First-principles data

AlGa2In3N6 (space group #8), Hg on the Ga site (site 1 of 2), 1 out of 6 by DFT-r2SCAN -> total spin magnetic moment of the cell 1 μ_B, highest spin moment of any atom 0.228 μ_B
Cu3Au-type Zn3Ti(111) surface, 4.5 Å thin film by DFT-PBEsol (remark: doubtful) -> electronic DOS in a window of about ±0.2 eV centered on the Fermi energy 0.654 states/eV per atom
ordered Ge0.25Si0.75C (space group #156) by DFT-PBEsol -> calculated largest gap near EF 1.872 eV, calculated ε(lowest unoccupied) − ε(highest occupied) 1.872 eV
AgSr2O4(001) surface (space group #139), 12.5 Å thin film by DFT (LDA) -> work function Φ 4.5 eV
VMnLiO4 (space group #63) by DFT-HSE06 (remark: not the ground state) -> calculated largest gap near EF 2.842 eV, calculated ε(lowest unoccupied) − ε(highest occupied) 2.842 eV, highest spin moment of any atom 4.530 μ_B
BiScSb2Te6, neutral Bi on the Te site (site 5 of 6) in a sheet, 20-atom host supercell by DFT-HSE06 (remark: doubtful) -> total spin magnetic moment of the cell 0.500 μ_B, highest spin moment of any atom 0.113 μ_B
ordered Hf0.5Zr0.5O2(010) surface (space group #11), 3.6 Å thin film by HSE06@PBE -> calculated E_gap 5.5 eV
Ti(0001) surface (space group #191), 3.7 Å thin film by DFT-PBEsol -> electronic DOS in a window of about ±0.2 eV centered on the Fermi energy 1.995 states/eV per atom